Calculated properties

formula & space group & system & method & remark & result \\
\hline
Sr2ZnO2I2 & C2/m & S substituting for I, 1 in 12 & r2SCAN+D3(BJ)-ATM & - & net μ_spin per cell 1 μB; maximum local spin moment 0.508 μB \\
orthorhombic Ir3Rh3Pt2Al8 & Fmm2, #42 & - & r2SCAN meta-GGA & - & D(E) averaged from about 0.4 eV below to about 0.4 eV above EF 0.257 states/eV per atom; ΔH_mix relative to Rh3PtAl4 (Pmmm) and Ir3PtAl4 (Pmmm) 1.162 meV per atom \\
cubic Zr4N & Pm-3m, #221 & - & r2SCAN+rVV10 & - & D(E) averaged from about 0.4 eV below to about 0.4 eV above EF 0.800 states/eV per atom \\
cotunnite-type MnF2 & Pnma & (001) surface, 6.9 Å film & vdW-DF2 & not the ground state; doubtful: it includes the strain energy of another functional's geometry & surface formation energy 0.26 J/m² \\
Ga4N3P & I-42m & neutral P vacancy, 32-atom cell, from the pure elements & TM & - & defect formation enthalpy ΔHf 2.66 eV \\
TiCoGe & P31m & Ru substituting for Ge (next to 3 Co and 6 Ti), 1 in 9 & r2SCAN+rVV10 & doubtful & substitution energy 1.81 eV \\
Au2Cu3In & P-62m & - & DFT (PBEsol) & - & mean atomic volume 15.0 Å³ per atom \\
trigonal GeSi5C5Sn & P3, #143 & boron substituting for carbon (BC) (site 2 of 3), on 1 of 30 sublattice sites & r2SCAN meta-GGA & - & substitution energy 1.18 eV \\
rhombohedral Ti3Mn3Cr2 & R-3m, #166 & - & MACE-MPA-0 (machine-learned potential) & - & polycrystalline shear modulus in the Voigt-Reuss-Hill approximation 65.66 GPa; polycrystalline Young's modulus (Hill) 175.4 GPa; maximum zone-centre phonon frequency ω_max of the modelled cell 277.7 cm⁻¹; ΔH_mix relative to Ti3Cr5 (Im-3m) and Ti3Mn5 (Im-3m) -61.63 meV per atom; VRH Poisson's ratio 0.336; aggregate compressional wave velocity VP 6.346 km s⁻¹ \\
ZrTiPd2Cu2Al2 & P-4m2 & - & HSE03 & - & D(E) averaged from about 0.4 eV below to about 0.4 eV above EF 0.361 states/eV per atom \\
monoclinic CdZn2O3 & Pm, #6 & iron substituting for zinc (FeZn) (site 2 of 4), on 1 of 8 sublattice sites & r2SCAN meta-GGA & doubtful: the moment doesn't fit the electron count, so bands are partly filled on this k-mesh & net μ_spin per cell 4.562 μB; maximum local spin moment 3.687 μB \\
W3Mo3Al2 & Pmm2 & V substituting for W (site 1 of 2), 1 in 12 & DFT (PBEsol) & - & substitution energy -0.39 eV \\